Simulation summary

crystal; space group; system; functional; remark; result
NiPtAg12; P-1; -; N12; doubtful: it includes the strain energy of another functional's geometry; formation energy per atom 0.0 eV/atom
InAl₃As₂P₂; P3m1; -; HSE06; -; "calculated minimum direct band gap 2.404 eV; mh* (harmonic average over directions) 0.327 m_0"
Nb₃Zr₃VBi₂ intermetallic; P6̄2m; -; PBEsol; -; formation energy per atom -0.1 eV/atom
Be₈CoIrAl₂ intermetallic; P4̄m2; [100] axis strained uniaxially by -0.5%; PBEsol; doubtful; mh* (harmonic average over directions) 0.316 m_0
Mo2TaV3C4; P-3m1; -; optB86b-vdW; doubtful: it includes the strain energy of another functional's geometry; formation energy per atom -0.3 eV/atom
Al₂InGa₅As₇Sb; Pm; -; r2SCAN; -; V/N 24 Å³/atom
TiZrSe₂Te₂; C2/m; -; r²SCAN+D3(BJ); -; compression modulus 30 GPa
hafnium tungsten selenide HfWSe₄; P2/m; -; TASK; -; electronic density of states near the Fermi level (within about 0.2 eV) 0.488 states/eV per atom